When K3NbSe2Te2 (Fmm2) is calculated with r²SCAN, the formation energy is -1.2 eV per atom.
When UCo₂Ni₂In (P-4m2, tetragonal) is calculated with HSE (remark: doubtful: it includes the strain energy of another functional's geometry), the formation energy is 0.1 eV per atom.